Calculated properties

SrSbVO5 (P-1) by DFT-LDA -> directional harmonic mean hole mass ⟨1/mh*⟩⁻¹ 1.530 m₀
Ti2Ir3CuSi4 (P-4m2, tetragonal) by HSE06 hybrid DFT -> computed band gap Eg 0.0 eV